Formula & System & Theory & Remark & Bader charge of Ir (ground state) [e] & Bader charge of Ir (with the core hole, counting its charge) [e] \\
\hline
adsorbate-free Ir(111) & surface Ir atom (bonded to 9 Ir, and to B of the adsorbate; 0.1 Å above the adsorbate-free surface's top heavy atom) beside intact adsorbed BCl3, areal coverage of 0.98 per square nanometer & r²SCAN on r²SCAN+rVV10 geometries & at best metastable, as a reacted form is lower & -0.19 & -0.36 \\